Computed values

* SrPb₃O₄ (space group I4mm): r²SCAN+rVV10 (remark: doubtful: the cell and its end members may not have kept one structure) mixing enthalpy with respect to P4/nmm PbO and P4/nmm SrO 8.975 meV per atom